Relaxed structures from a DFT study of Cd on In's site next to a vacancy of P in InP (F-43m)

They can include metastable forms, forms that only their symmetry keeps from distorting, and reference structures, such as a clean host or a free molecule. Many lattices were held, and may come from another functional. Learned potentials proposed many of the starting structures, and made any amorphous part.

A supercell with the defect (1 Cd, 107 In and 107 P atoms, charge +2), relaxed in r2SCAN:
215
Lattice="0 0 17.7201 0 17.7203 0 -17.7203 0 0" pbc="T T T"
In -2.94 3.007 0.015
In -17.688 11.759 0.029
In -14.714 14.736 0.022
In -5.962 17.706 0.014
P -4.45 1.496 1.442
P -16.237 13.286 1.431
P -16.198 1.507 1.528
P -10.338 1.481 1.476
P -13.27 4.449 1.492
P -7.397 4.442 1.464
P -1.474 4.468 1.479
P -16.237 7.387 1.478
P -10.334 7.384 1.481
P -4.435 7.383 1.477
P -13.278 10.324 1.472
P -7.399 10.321 1.494
P -1.478 10.311 1.477
P -4.457 13.249 1.529
P -10.342 13.281 1.481
P -13.267 16.244 1.477
P -7.423 16.242 1.478
In -0.007 3.006 2.948
In -14.76 11.809 2.923
In -5.96 14.777 2.943
In -8.885 0.008 2.97
In -11.8 2.96 2.96
In -5.949 2.993 2.965
In -14.765 5.916 2.959
In -8.863 5.913 2.963
In -2.963 5.929 2.97
In -5.912 8.847 2.963
In -17.706 8.857 2.967
In -11.811 8.858 2.961
In -8.87 11.812 2.964
In -2.928 11.762 2.982
In -11.811 14.754 2.966
In -14.714 17.698 2.985
Cd -17.442 14.49 3.23
In -3.258 0.308 3.29
P -13.273 1.492 4.438
P -7.384 1.474 4.433
P -16.237 4.433 4.438
P -10.333 4.435 4.437
P -4.429 4.428 4.433
P -13.291 7.385 4.435
P -7.388 7.38 4.439
P -1.474 7.388 4.438
P -10.343 10.339 4.438
P -4.442 10.322 4.437
P -16.245 10.355 4.427
P -13.308 13.293 4.427
P -7.381 13.283 4.437
P -1.521 13.285 4.435
P -10.342 16.24 4.439
P -16.238 16.289 4.435
P -1.423 1.505 4.479
P -4.457 16.191 4.471
In -11.809 0.003 5.918
In -5.947 0.003 5.949
In -14.762 2.953 5.914
In -8.861 2.961 5.915
In -17.713 5.92 5.912
In -11.814 5.911 5.912
In -5.913 5.907 5.916
In -14.769 8.872 5.901
In -8.868 8.862 5.912
In -2.958 8.855 5.916
In -11.829 11.816 5.904
In -5.906 11.804 5.916
In -0.029 11.807 5.913
In -14.76 14.797 5.911
In -8.87 14.757 5.908
In -2.956 2.997 5.956
In -2.928 14.738 5.958
In -17.688 17.692 5.961
P -16.237 1.49 7.402
P -10.335 1.482 7.388
P -4.43 1.476 7.386
P -13.289 4.432 7.384
P -7.385 4.431 7.389
P -1.459 4.448 7.404
P -16.236 7.388 7.384
P -10.338 7.384 7.387
P -4.435 7.38 7.388
P -13.293 10.338 7.383
P -7.387 10.334 7.386
P -1.484 10.325 7.396
P -16.245 13.293 7.365
P -10.343 13.283 7.381
P -4.442 13.283 7.398
P -13.278 16.249 7.396
P -7.399 16.227 7.399
P -1.477 16.243 7.41
In -14.769 11.819 8.849
In -14.756 0.003 8.865
In -8.867 0.006 8.867
In -2.958 0.005 8.873
In -17.711 2.961 8.877
In -11.813 2.962 8.863
In -5.911 2.959 8.863
In -14.759 5.911 8.861
In -8.865 5.909 8.864
In -2.96 5.914 8.869
In -17.716 8.856 8.864
In -11.818 8.862 8.858
In -5.912 8.858 8.862
In -8.868 11.808 8.858
In -2.958 11.804 8.865
In -17.706 14.753 8.864
In -11.811 14.759 8.862
In -5.912 14.757 8.873
P -13.285 1.481 10.34
P -7.383 1.479 10.339
P -1.477 1.482 10.338
P -16.235 4.437 10.342
P -10.336 4.431 10.34
P -4.432 4.429 10.339
P -13.286 7.383 10.337
P -7.385 7.382 10.338
P -1.475 7.382 10.338
P -16.236 10.336 10.332
P -10.338 10.334 10.336
P -4.435 10.332 10.34
P -13.291 13.285 10.335
P -7.388 13.281 10.34
P -1.474 13.282 10.332
P -16.237 16.242 10.333
P -10.334 16.24 10.336
P -4.436 16.243 10.337
In -17.704 0.012 11.792
In -11.801 0.007 11.803
In -5.907 0.002 11.807
In -14.757 2.96 11.81
In -8.861 2.959 11.814
In -2.957 2.954 11.808
In -17.712 5.912 11.808
In -11.812 5.908 11.812
In -5.91 5.908 11.812
In -14.759 8.859 11.809
In -8.865 8.856 11.811
In -2.96 8.852 11.806
In -17.713 11.808 11.8
In -11.814 11.808 11.809
In -5.913 11.804 11.814
In -2.963 14.75 11.791
In -14.765 14.762 11.804
In -8.863 14.757 11.807
P -16.239 1.477 13.29
P -10.334 1.479 13.291
P -4.432 1.479 13.292
P -13.286 4.429 13.291
P -7.38 4.429 13.291
P -1.489 4.442 13.278
P -16.235 7.378 13.284
P -10.336 7.38 13.289
P -4.432 7.381 13.291
P -13.289 10.337 13.288
P -7.385 10.331 13.289
P -1.459 10.316 13.272
P -16.237 13.282 13.287
P -10.333 13.283 13.285
P -4.429 13.287 13.292
P -13.27 16.229 13.271
P -1.474 16.241 13.252
P -7.397 16.257 13.278
In -14.719 0.005 14.722
In -17.708 2.993 14.727
In -2.957 11.764 14.723
In -5.949 14.756 14.727
In -0.008 14.772 14.714
In -2.94 17.705 14.713
In -8.868 0.003 14.767
In -11.808 2.958 14.762
In -5.91 2.955 14.765
In -14.758 5.91 14.761
In -8.861 5.906 14.761
In -2.957 5.912 14.766
In -17.711 8.843 14.759
In -11.813 8.857 14.758
In -5.911 8.857 14.761
In -14.762 11.806 14.767
In -8.861 11.805 14.759
In -11.8 14.76 14.76
P -13.288 1.477 16.243
P -7.383 1.478 16.242
P -1.511 1.498 16.222
P -16.239 4.43 16.243
P -10.334 4.429 16.241
P -4.432 4.428 16.241
P -13.285 7.38 16.239
P -7.383 7.381 16.241
P -1.477 7.382 16.238
P -16.237 10.318 16.23
P -10.335 10.332 16.238
P -4.43 10.335 16.244
P -1.423 13.241 16.215
P -13.273 13.282 16.228
P -7.384 13.287 16.246
P -16.198 16.192 16.212
P -10.338 16.244 16.24
P -4.45 16.277 16.224
In -17.386 0.305 17.414
In -3.257 14.43 17.412
In -11.804 0.004 17.716
In -14.719 2.998 17.715
In -8.868 2.953 17.717
In -17.704 5.928 17.708
In -11.801 5.917 17.713
In -5.907 5.913 17.718
In -2.958 8.847 17.715
In -14.756 8.855 17.717
In -8.867 8.853 17.714
In -11.808 11.802 17.717
In -5.947 11.771 17.717
In -8.885 14.75 17.712
